DFT results

wurtzite GaN (P63mc), Mn on Ga's site next to Sn on Ga's site, charge 0, spin 5/2, about C1 symmetry, nucleus: Ga with 4 N at 1.90 to 1.98 Å, 3.23 Å from the atom with the most spin, the higher in isotropic coupling's size of 2 such by DD-PBE0 on HSE06 geometries (remark: the isotropic part lacks core polarization) -> isotropic hf interaction constant a of ⁶⁹Ga 10.9 MHz, anisotropic part (A∥ − a_iso)/2 of the ⁶⁹Ga hyperfine interaction 0.61 MHz